Simulation summary

C-type Y₂O₃, tin replacing yttrium, lowest-energy structure taken separately for each charge | DD-r2SCAN (remark: not checked against measurements) | lowest of the three principal elastic dipole components, charge -1, Fermi level pinned to the VBM (positive = lattice dilation) 6.1 eV | elastic dipole tensor, middle principal component, q = -1, EF at VBM, positive if the defect expands the lattice 6.1 eV | most positive principal value of the elastic dipole tensor for charge state -1, Fermi level pinned at the VBM (positive for an expansive defect) 6.7 eV
wurtzite AlN (space group P6₃mc), carbon replacing nitrogen, lowest-energy structure taken separately for each charge | DD-r2SCAN (remark: not checked against measurements) | lowest of the three principal elastic dipole components, charge -1, Fermi level pinned to the VBM (positive = lattice dilation) -0.6 eV | elastic dipole tensor, middle principal component, q = -1, EF at VBM, positive if the defect expands the lattice 10.2 eV | most positive principal value of the elastic dipole tensor for charge state -1, Fermi level pinned at the VBM (positive for an expansive defect) 10.2 eV
c-In₂O₃, oxygen–silicon complex (Oᵢ–Si(In)), lowest-energy structure taken separately for each charge | hybrid DFT (HSE06) (remark: not checked against measurements) | lowest of the three principal elastic dipole components, charge +1, Fermi level pinned to the VBM (positive = lattice dilation) -7.8 eV | elastic dipole tensor, middle principal component, q = +1, EF at VBM, positive if the defect expands the lattice -5.0 eV | most positive principal value of the elastic dipole tensor for charge state +1, Fermi level pinned at the VBM (positive for an expansive defect) 1.2 eV
InGaZnO₄ (space group P2/m), oxygen–hydrogen complex (Oᵢ–Hᵢ), cation-ordered cell, minimum-energy defect configuration for every charge state | DD-r2SCAN (remark: not checked against measurements) | lowest of the three principal elastic dipole components, charge -1, Fermi level pinned to the VBM (positive = lattice dilation) 9.8 eV | elastic dipole tensor, middle principal component, q = -1, EF at VBM, positive if the defect expands the lattice 18.3 eV | most positive principal value of the elastic dipole tensor for charge state -1, Fermi level pinned at the VBM (positive for an expansive defect) 21.0 eV
m-HfO₂, tungsten replacing hafnium, lowest-energy structure taken separately for each charge | hybrid DFT (HSE06) (remark: not checked against measurements) | lowest of the three principal elastic dipole components, charge +2, Fermi level pinned to the VBM (positive = lattice dilation) -12.4 eV | elastic dipole tensor, middle principal component, q = +2, EF at VBM, positive if the defect expands the lattice -4.9 eV | most positive principal value of the elastic dipole tensor for charge state +2, Fermi level pinned at the VBM (positive for an expansive defect) -0.7 eV
ordered Hf₀.₅Zr₀.₅O₂ (space group Pc), oxygen–oxygen complex (Oᵢ–Oᵢ), alloy with ordered site occupancies, energetically preferred defect structure taken separately for each charge | hybrid DFT (HSE06) (remark: not checked against measurements) | P_min (q = 0), lowest principal value of the elastic dipole tensor Pij (P > 0 for expansion) 11.9 eV | second-largest principal component of the elastic dipole tensor for charge state 0 (positive if the defect expands the lattice) 12.2 eV | elastic dipole tensor, max. principal value (q = 0, > 0 for expansion) 26.8 eV
4H-SiC, vacancy–phosphorus complex (v(C)–P(Si)), lowest-energy structure taken separately for each charge | hybrid DFT (HSE06) (remark: not checked against measurements) | P_min (q = 0), lowest principal value of the elastic dipole tensor Pij (P > 0 for expansion) -19.7 eV | second-largest principal component of the elastic dipole tensor for charge state 0 (positive if the defect expands the lattice) -2.9 eV | elastic dipole tensor, max. principal value (q = 0, > 0 for expansion) 12.0 eV
bromellite (BeO), lithium replacing beryllium, lowest-energy structure taken separately for each charge | HSEsol (remark: not checked against measurements) | lowest of the three principal elastic dipole components, charge -1, Fermi level pinned to the VBM (positive = lattice dilation) 2.0 eV | elastic dipole tensor, middle principal component, q = -1, EF at VBM, positive if the defect expands the lattice 9.8 eV | most positive principal value of the elastic dipole tensor for charge state -1, Fermi level pinned at the VBM (positive for an expansive defect) 9.8 eV
wurtzite GaN (space group P63mc), P on N's site next to interstitial F, in its lowest form at each charge | DFT (r2SCAN) (remark: not checked against measurements) | lowest of the three principal elastic dipole components, charge -1, Fermi level pinned to the VBM (positive = lattice dilation) 24.8 eV | elastic dipole tensor, middle principal component, q = -1, EF at VBM, positive if the defect expands the lattice 26.7 eV | most positive principal value of the elastic dipole tensor for charge state -1, Fermi level pinned at the VBM (positive for an expansive defect) 30.7 eV
corundum (Al₂O₃), oxygen–carbon complex (Oᵢ–C(Al)), lowest-energy structure taken separately for each charge | DD-r2SCAN (remark: not checked against measurements) | lowest of the three principal elastic dipole components, charge +1, Fermi level pinned to the VBM (positive = lattice dilation) 11.2 eV | elastic dipole tensor, middle principal component, q = +1, EF at VBM, positive if the defect expands the lattice 15.7 eV | most positive principal value of the elastic dipole tensor for charge state +1, Fermi level pinned at the VBM (positive for an expansive defect) 19.9 eV
monoclinic Ga₂O₃, chromium replacing gallium, lowest-energy structure taken separately for each charge | DFT (r2SCAN) (remark: the supercell may bias an open shell's anisotropy; not checked against measurements) | lowest of the three principal elastic dipole components, charge +2, Fermi level pinned to the VBM (positive = lattice dilation) 0.0 eV | elastic dipole tensor, middle principal component, q = +2, EF at VBM, positive if the defect expands the lattice 1.1 eV | most positive principal value of the elastic dipole tensor for charge state +2, Fermi level pinned at the VBM (positive for an expansive defect) 2.2 eV
diamond cubic Si, carbon–boron complex (Cᵢ–B(Si)), lowest-energy structure taken separately for each charge | hybrid DFT (HSE06) | lowest of the three principal elastic dipole components, charge +1, Fermi level pinned to the VBM (positive = lattice dilation) -7.7 eV | elastic dipole tensor, middle principal component, q = +1, EF at VBM, positive if the defect expands the lattice -7.7 eV | most positive principal value of the elastic dipole tensor for charge state +1, Fermi level pinned at the VBM (positive for an expansive defect) 8.5 eV
zinc-blende SiGe (space group F-43m), interstitial F next to interstitial O, an ordered alloy, in its lowest form at each charge | DFT (r2SCAN) (remark: not checked against measurements) | lowest of the three principal elastic dipole components, charge +1, Fermi level pinned to the VBM (positive = lattice dilation) 7.0 eV | elastic dipole tensor, middle principal component, q = +1, EF at VBM, positive if the defect expands the lattice 13.0 eV | most positive principal value of the elastic dipole tensor for charge state +1, Fermi level pinned at the VBM (positive for an expansive defect) 16.6 eV
θ-CuAl₂ (space group I4/mcm), iron replacing aluminum | DFT (r2SCAN) (remark: not checked against measurements) | lowest eigenvalue of the elastic dipole tensor (positive for lattice expansion) -4.9 eV | intermediate principal elastic dipole component (sign convention: positive = expansive) -2.8 eV | largest principal value of the elastic dipole tensor (positive for lattice expansion) -1.2 eV
beta-Si₃N₄, tantalum replacing silicon, lowest-energy structure taken separately for each charge | hybrid DFT (HSE06) (remark: the supercell may bias an open shell's anisotropy; not checked against measurements) | P_min (q = 0), lowest principal value of the elastic dipole tensor Pij (P > 0 for expansion) 9.0 eV | second-largest principal component of the elastic dipole tensor for charge state 0 (positive if the defect expands the lattice) 18.7 eV | elastic dipole tensor, max. principal value (q = 0, > 0 for expansion) 23.1 eV
diamond (C), aluminum–vacancy pair (v(C)–Al(C)), lowest-energy structure taken separately for each charge | DFT (r2SCAN) | lowest of the three principal elastic dipole components, charge -2, Fermi level pinned to the VBM (positive = lattice dilation) -12.8 eV | elastic dipole tensor, middle principal component, q = -2, EF at VBM, positive if the defect expands the lattice 23.8 eV | most positive principal value of the elastic dipole tensor for charge state -2, Fermi level pinned at the VBM (positive for an expansive defect) 30.9 eV